With MACE-MPA-0 (machine-learned potential), we obtain for Na$_2$PdPtP$_2$S$_8$ (space group Fmmm, no. 69) a v$_t$ (polycrystal) of 1.945 km s⁻¹ and a Debye temperature from elastic constants of 223.0 K.
With r²SCAN+SOC, we obtain for Hf$_2$AlC (space group R3m, no. 160) a calculated bandgap of 0.00 eV.
With HSE, we obtain for CaRuCoAs$_2$ (space group I-4m2, no. 119) (remark: doubtful: it relaxed to a cell whose proportions differ from the given one's by over 8%) a near-Fermi-level density of states (DOS, window half-width ≈ 0.2 eV) of 0.239 states/eV per atom, a Hill shear modulus of 67.84 GPa, a Young's modulus (Voigt–Reuss–Hill average) of 168.2 GPa, a C11 of 230.1 GPa, a C12 of 78.78 GPa and a C13 of 67.94 GPa.
With PET-OMat-S (machine-learned potential), we obtain for RbNaLiSb (space group R3m, no. 160) a mean atomic volume of 36.3 Å3/atom.